Calculated properties

Crystal & Case & Method & Remark & Spin population summed over all O atoms [electrons] & Spin population summed over all Y atoms [electrons] & Spin population summed over all Zr atoms [electrons] \\
\hline
monoclinic zirconia & Y$_\text{Zr}$ defect, defect charge 0, electron spin 1/2, point symmetry ~C1 & DD-PBE0 on HSE06 geometries & a lower, rearranged state exists & 1.04 & -0.01 & -0.04 \\